| compound | case | method | remark | result |
|---|---|---|---|---|
| adsorbate-free Si(001)-(2×1) | reaction Si3H8(g) → Si3H7* + H* (dissociative adsorption) at the two atoms of one dimer (bare Si and bare Si), 2.36 nm² cell | HSE06-D3(BJ)//r2SCAN+rVV10 | r2SCAN+rVV10 missed its lab check on barriers; a lower path may exist | activation barrier (from the adsorbed state) 0.21 eV; transition-state energy (relative to the separated reactants) -0.83 eV; reverse barrier 2.03 eV; overall barrier (largest rise from any state to a later one) 0.21 eV |
| α-cristobalite SiO2(101) with 4.9 single silanols per nm² | surface O atom (bonded to Si, and to Mo of the adsorbate; 0.5 Å below the adsorbate-free surface's top heavy atom) beside the adsorbed product of the step O-MoCl4* + NH3 → O-MoCl3(NH2)* + HCl (earlier: MoCl5 binds at O-H and loses Cl as HCl), coverage 0.61 per nm² | r2SCAN+rVV10 | the product may have lower forms | bond length O-Si 1.66 Å; bond length O-Mo (to the adsorbate) 1.80 Å |